Compound	Symmetry	Case	Theory	Remark	Result
O-vacancy defect with 2 added H near the interface of amorphous HfO2 on amorphous SiO2, model 2	-	0.3 Å from interface 1 on the amorphous HfO2 side	HISS	one site in one model; a metastable level in HSE06; the passivant doesn't stay bonded at the defect; includes a wider rearrangement of the stack; an unsure charge correction; the same calculation in HSE06 missed its lab check	defect level (+4/+3) above EV of a-HfO2 4.96 eV
rock-salt magnesium oxide	-	Ti_Mg-N_O complex, minimum-energy configuration at every charge state	HSE06	not checked against measurements	relaxation volume in charge state +1 with the Fermi level at the valence band maximum 2.6 Å^3; defect relaxation volume in charge state +1 at EF = E_CBM 12.9 Å^3; rate of change of the formation energy with equibiaxial tensile strain in (001), charge +1, Fermi level at the top of the valence band -36 meV/%; linear coefficient of E_f(ε) for uniaxial stress in the [110] direction, ε > 0 in tension, charge state +1, εF at the VBM -17 meV/%
amorphous indium-zinc oxide (2:1 In:Zn)	-	In atom (bonded to 5 O; 3.95 Å from the defect) at interstitial H (charge -1; as H on metal; nearest metals Zn at 1.7 Å, In at 2.1 Å, In at 3.0 Å, Zn at 3.3 Å and In at 3.9 Å)	LAK on r²SCAN geometries	such values missed their lab check, which had only other elements; a learned potential made the glass; usually not the lowest form at this charge	¹¹⁵In C_Q 171 MHz
β-Si3N4(0001) with 6.0 NH2/nm² and 6.0 NH/nm²	-	band of the antisymmetric deformation of CH3 bonded to C (mixed with the scissor of CH2 bonded to two C; 3 modes per cell) at the reacting site after the step N-H* + Si(nPr)(OMe)3 → N-Si(nPr)(OMe)2* + MeOH, simulation cell of 1.5 nm²	PBEsol	not checked against measurements; the product may have lower forms	absolute IR intensity A per cell (E-field perpendicular to the surface) 6.2 km/mol
monoclinic IGZO	P2/m	V_Ga-Si_Ga complex, no cation disorder, net spin moment per supercell 1 μB in charge state +1 and 0 μB in charge state 0	DD-r²SCAN + one-dimensional multiphonon theory with HSE06 coupling	one charge is never the lowest (negative U); other routes probably dominate; such values missed their lab check badly, and real capture can be far faster	σn (direct multiphonon, 300 K, q = +1) 5.8e-17 cm²
free-standing (001) slab of polar orthorhombic (Pca21) ZrO2 with 6 cation layers	-	polar direction c, 1×2 lateral cell, positive face capped with 2 OH⁻ and negative face with 2 H⁺, 2 Gd atoms on the Zr sublattice and 1 vacant O site per 53 Å² cell, dopants confined to the outermost cation layer of the positive-polarity face	r²SCAN on r²SCAN+rVV10 geometries	not checked against measurements; includes a lasting rearrangement of the host	E_sol (from bixbyite Gd2O3, releasing m-ZrO2) -0.316 eV per Gd
amorphous indium-zinc oxide (5:1 In:Zn)	-	In atom (bonded to 5 O; to 6 O without the defect; 3.52 Å from the defect) at an O vacancy holding one H (charge -1; as H on metal; the missing O was bonded to 3 In; nearest metals In at 1.9 Å, In at 2.0 Å, In at 3.4 Å, In at 3.5 Å and Zn at 3.5 Å)	HSE06 on r²SCAN geometries	such values missed their lab check, which had only other elements; a learned potential made the glass; it may ionize in a larger cell; metals trap two of the electrons, and in HSE06 such forms are almost never as stable as charge +1	¹¹⁵In C_Q -282 MHz
the reaction Ru(C6H6)(chd)* → Ru(cyclo[CCHCHCHCHCH])(chd)* + H* on Al-terminated RuAl(100) precovered with 6.2 CH3 per nm²	-	1.61 nm² cell, chd: 1,3-cyclohexadiene	rev-vdW-DF2	this method missed its lab check on clean surfaces' barriers; the barrier may be too high, as the path starts above the reactants' lowest state; it binds differently on the clean surface	transition-state destabilisation relative to the clean surface, both energies referenced to the gas (positive = less stable) 1.41 eV
amorphous SiO_x (x = 1.75) in a supercell of composition Si40O70	-	reaction Si-O + HBr → Si-Br + H-O of one molecule with one Si-O bond, at a representative 1.62 Å Si–O bond, attacked Si coordinated by 4 O, leaving O by 2 Si, Si–O–Si angle 127°, before adsorption of the molecule	r²SCAN+rVV10	the glass is a bond-switching model	Bader atomic charge Q of the attacked silicon centre 3.26 e; net Bader charge on the departing O -1.63 e
(101) surface of α-cristobalite SiO2 with 4.9 Q³ silanols/nm²	-	band of the O-H stretch of weakly hydrogen-bonded OH bonded to Si (the lower in wavenumber of 2 such; 2 modes per cell) at the reacting site before the step O-H* + SiPh(OMe)3 → O-SiPh(OMe)2* + MeOH, simulation cell of 1.6 nm²	rev-vdW-DF2	such values missed their lab check in r2SCAN+rVV10	intensity-weighted harmonic frequency ΣI_iω_i/ΣI_i 3539 cm⁻¹
alpha-quartz germanium dioxide	-	Y_Ge-Si_Ge complex, q = -1	r2SCAN	such values missed their lab check	O 1s EB(defective) − EB(pristine) in the initial-state picture for an atom 3.4 Å from the defect centre -2.00 eV; Ge 2p EB(defective) − EB(pristine) in the initial-state picture for an atom 3.5 Å from the defect centre -0.50 eV; mean initial-state O 1s binding energy shift of 2 atoms at 3.5 Å from the defect centre, relative to the pristine crystal -0.35 eV; Ge 2p EB(defective) − EB(pristine) in the initial-state picture for an atom 3.7 Å from the defect centre -0.47 eV; Ge 2p EB(defective) − EB(pristine) in the initial-state picture for an atom 3.8 Å from the defect centre -1.07 eV; Ge 2p EB(defective) − EB(pristine) in the initial-state picture for an atom 4.0 Å from the defect centre -0.49 eV
Ta_4 on clean rutile TiO2(110)	-	lowest-energy structure found, unreacted with the surface	HSE06+D3(BJ)//r²SCAN+rVV10	the same calculation in r2SCAN+rVV10 missed its lab check; rests on an intact structure that is metastable against reacting with the surface; the program warned about an electronic state; depends on the slab's thickness	binding energy per atom relative to isolated adatoms (positive = bound) 1.39 eV; average binding energy per atom of the supported cluster, free-atom reference (positive = bound) 6.52 eV; fragmentation energy into adsorbed clusters of 2 and 2 atoms 2.06 eV